According to HSE06 on r2SCAN geometries, a Ga atom (bonded to 4 O; 3.80 Å from the defect) at an O vacancy (charge +2; the missing O was bonded to 1 In, 1 Ga and 1 Zn; nearest metals Zn at 2.2 Å, In at 2.4 Å, Ga at 2.7 Å, Ga at 3.2 Å and Ga at 3.8 Å) in amorphous In-Ga-Zn oxide (In:Ga:Zn = 1:4:1) (remark: such values missed their lab check; a learned potential made the glass) has a quadrupole coupling C_Q of ⁷¹Ga of 12.3 MHz.
According to DFT (r2SCAN), a Ga atom (bonded to 5 O; 3.87 Å from the defect) at an O vacancy holding one H (charge +1; as H on metal; the missing O was bonded to 1 In and 2 Ga; nearest metals Ga at 1.7 Å, Ga at 1.8 Å, In at 2.6 Å, Ga at 3.3 Å and In at 3.7 Å) in amorphous In-Ga oxide (In:Ga = 1:5) (remark: such values missed their lab check; a learned potential made the glass) has a quadrupole coupling C_Q of ⁷¹Ga of 15.1 MHz and a field-gradient asymmetry η of 0.21.